HfZrO$_{4}$ (HZO) [Pc, #7], rhodium substituting for hafnium, total magnetic moment 1 μB for q = 0 and 0 μB for q = -1 / HISS (remark: this method missed its lab check) / (0/-1) charge transition level above the VBM 2.27 eV / (0/-1) charge transition level below the CBM 4.23 eV